DFT results

Within r2SCAN, C6MoNb2TaTi2 in C2 (remark: doubtful: the cell and its end members may not have kept one structure) is found to have an alloy formation enthalpy from the Imm2 parent compounds TiTaNbC3 and TiMoNbC3 of -3.687 meV per atom.